Within r2SCAN+rVV10, the etch step (*O)2SiF2 + H2O(g) → (*O)SiF2(OH) + *OH (H2O breaking the Si-O back bond) on fluorine-terminated (0001) surface of α-quartz SiO2 (9.7 F atoms per nm²) (periodic slab with a lateral area of 1.44 nm²) (remark: this method missed its lab check on barriers; a higher saddle may lie on the way) is found to have an intrinsic activation barrier (referenced to the adsorbed reactants) of 1.12 eV, a saddle-point energy relative to the separated-reactant asymptote of 0.76 eV and a reverse activation energy of 0.98 eV.
The reaction Si2H5* + H* → SiH2* + SiH4(g) (elimination from an adsorbed fragment; the group's SiH3 leaves with the other site's H, and its Si atom bonds to that site) at two bonded surface atoms (Si-Si2H5 and Si-H) on otherwise hydrogen-terminated Si(110) surface (periodic cell with a 1.25 nm² cross section) was studied in rev-vdW-DF2//r2SCAN+rVV10 (remark: not checked against measurements; a lower path may exist), where its activation energy equals 2.70 eV and its reverse activation energy relative to the adsorbed products equals 1.25 eV.